r²SCAN run on Na3Sr7Pt2 (Cmmm) finished: average QTAIM atomic volume of Na = 23.9 Å^3, average QTAIM atomic volume of Sr = 43.8 Å^3, average QTAIM atomic volume of Pt = 77.2 Å^3
r2SCAN+rVV10 run on NbNiS2 (P21/c) finished: average QTAIM atomic volume of Ni = 11.2 Å^3, average QTAIM atomic volume of Nb = 12.8 Å^3, average QTAIM atomic volume of S = 22.7 Å^3
r²SCAN run on Hf2TiRh3 (P-3m1) finished: average QTAIM atomic volume of Hf = 13.0 Å^3, average QTAIM atomic volume of Ti = 10.2 Å^3, average QTAIM atomic volume of Rh = 20.8 Å^3
r²SCAN run on Y3Rh2Sn3 (P-62m) finished: average QTAIM atomic volume of Y = 15.3 Å^3, average QTAIM atomic volume of Rh = 24.5 Å^3, average QTAIM atomic volume of Sn = 29.2 Å^3
r2SCAN+U run on LuCuB5O10 (Ibam) finished: average QTAIM atomic volume of Lu = 11.5 Å^3, average QTAIM atomic volume of Cu = 9.3 Å^3, average QTAIM atomic volume of B = 1.4 Å^3, average QTAIM atomic volume of O = 13.7 Å^3
r2SCAN+rVV10 run on Ba2SiAs2 (P21/c) finished: average QTAIM atomic volume of Ba = 28.3 Å^3, average QTAIM atomic volume of Si = 19.7 Å^3, average QTAIM atomic volume of As = 38.4 Å^3
r²SCAN run on Ti2Ir5Ge (Pbam) finished: average QTAIM atomic volume of Ti = 8.4 Å^3, average QTAIM atomic volume of Ir = 17.2 Å^3, average QTAIM atomic volume of Ge = 11.9 Å^3
r²SCAN run on Ba4Ga3Si (Pmm2) finished: average QTAIM atomic volume of Ba = 33.3 Å^3, average QTAIM atomic volume of Ga = 36.1 Å^3, average QTAIM atomic volume of Si = 37.3 Å^3
r²SCAN run on YZr5Zn6 (Immm) finished: average QTAIM atomic volume of Y = 15.8 Å^3, average QTAIM atomic volume of Zr = 17.4 Å^3, average QTAIM atomic volume of Zn = 20.8 Å^3
r²SCAN run on ZrRh4In3 (I4/mmm) finished: average QTAIM atomic volume of Zr = 12.6 Å^3, average QTAIM atomic volume of Rh = 18.6 Å^3, average QTAIM atomic volume of In = 15.4 Å^3
r²SCAN run on Ca4PdIn (C2/c) finished: average QTAIM atomic volume of Ca = 18.7 Å^3, average QTAIM atomic volume of Pd = 39.9 Å^3, average QTAIM atomic volume of In = 68.2 Å^3
r²SCAN run on Y2NiSb (Pnma) finished: average QTAIM atomic volume of Y = 18.2 Å^3, average QTAIM atomic volume of Ni = 20.3 Å^3, average QTAIM atomic volume of Sb = 40.1 Å^3
r²SCAN run on TiCoNi2 (I4/mmm) finished: average QTAIM atomic volume of Ti = 8.9 Å^3, average QTAIM atomic volume of Co = 12.2 Å^3, average QTAIM atomic volume of Ni = 12.6 Å^3
r²SCAN run on Pd2Cu3Au3 (Immm) finished: average QTAIM atomic volume of Pd = 15.2 Å^3, average QTAIM atomic volume of Cu = 11.2 Å^3, average QTAIM atomic volume of Au = 17.8 Å^3
r2SCAN+rVV10 run on Rb6CaCl8 (R-3) finished: average QTAIM atomic volume of Rb = 27.3 Å^3, average QTAIM atomic volume of Ca = 13.1 Å^3, average QTAIM atomic volume of Cl = 35.5 Å^3
r2SCAN+rVV10 run on Cs3Al2P3 (P21/m) finished: average QTAIM atomic volume of Cs = 35.4 Å^3, average QTAIM atomic volume of Al = 6.6 Å^3, average QTAIM atomic volume of P = 38.2 Å^3
r2SCAN+rVV10 run on CsBaAcBr6 (P-31c) finished: average QTAIM atomic volume of Cs = 40.3 Å^3, average QTAIM atomic volume of Ba = 28.9 Å^3, average QTAIM atomic volume of Ac = 25.7 Å^3, average QTAIM atomic volume of Br = 47.1 Å^3
r²SCAN run on Au5Sn6 (C2/m) finished: average QTAIM atomic volume of Au = 25.9 Å^3, average QTAIM atomic volume of Sn = 24.3 Å^3
r²SCAN run on Y3RhZn2 (Cmmm) finished: average QTAIM atomic volume of Y = 16.4 Å^3, average QTAIM atomic volume of Rh = 29.2 Å^3, average QTAIM atomic volume of Zn = 25.6 Å^3
r²SCAN run on ZrBe2 (P6/mmm) finished: average QTAIM atomic volume of Zr = 15.3 Å^3, average QTAIM atomic volume of Be = 8.5 Å^3
r²SCAN run on SrFeAl11 (C2/m) finished: average QTAIM atomic volume of Sr = 17.9 Å^3, average QTAIM atomic volume of Fe = 21.2 Å^3, average QTAIM atomic volume of Al = 16.7 Å^3
r²SCAN run on Th3AmO8 (R-3m) finished: average QTAIM atomic volume of Th = 17.1 Å^3, average QTAIM atomic volume of Am = 15.3 Å^3, average QTAIM atomic volume of O = 13.1 Å^3
r²SCAN run on SrY2Al9 (R-3m) finished: average QTAIM atomic volume of Sr = 18.9 Å^3, average QTAIM atomic volume of Y = 17.5 Å^3, average QTAIM atomic volume of Al = 21.0 Å^3
r²SCAN run on TiNi4As2 (P42/mnm) finished: average QTAIM atomic volume of Ti = 11.0 Å^3, average QTAIM atomic volume of Ni = 11.2 Å^3, average QTAIM atomic volume of As = 16.5 Å^3
r²SCAN run on ScMg5Pd2 (Immm) finished: average QTAIM atomic volume of Sc = 14.0 Å^3, average QTAIM atomic volume of Mg = 9.4 Å^3, average QTAIM atomic volume of Pd = 42.6 Å^3
r²SCAN run on ScNi2Al4 (Pnma) finished: average QTAIM atomic volume of Sc = 11.3 Å^3, average QTAIM atomic volume of Ni = 26.2 Å^3, average QTAIM atomic volume of Al = 9.9 Å^3
r²SCAN run on Rh5PdGa4 (P4/mmm) finished: average QTAIM atomic volume of Rh = 16.0 Å^3, average QTAIM atomic volume of Pd = 15.9 Å^3, average QTAIM atomic volume of Ga = 10.5 Å^3
r²SCAN run on CuFeCr4Se4S4 (F-43m) finished: average QTAIM atomic volume of Cu = 14.9 Å^3, average QTAIM atomic volume of Fe = 13.3 Å^3, average QTAIM atomic volume of Cr = 10.0 Å^3, average QTAIM atomic volume of Se = 26.0 Å^3, average QTAIM atomic volume of S = 23.2 Å^3
r2SCAN+rVV10 run on C14H9ClF2O2S (P-1) finished: average QTAIM atomic volume of C = 10.7 Å^3, average QTAIM atomic volume of H = 6.3 Å^3, average QTAIM atomic volume of O = 18.5 Å^3, average QTAIM atomic volume of S = 7.0 Å^3, average QTAIM atomic volume of Cl = 31.4 Å^3, average QTAIM atomic volume of F = 15.9 Å^3
r²SCAN run on Ti3Zn4Ga2 (C2/m) finished: average QTAIM atomic volume of Ti = 11.7 Å^3, average QTAIM atomic volume of Zn = 15.9 Å^3, average QTAIM atomic volume of Ga = 18.1 Å^3
r²SCAN run on La2Pd5Ga (I4mm) finished: average QTAIM atomic volume of La = 20.8 Å^3, average QTAIM atomic volume of Pd = 21.3 Å^3, average QTAIM atomic volume of Ga = 16.8 Å^3
r²SCAN run on Sc3Fe (Immm) finished: average QTAIM atomic volume of Sc = 16.3 Å^3, average QTAIM atomic volume of Fe = 33.3 Å^3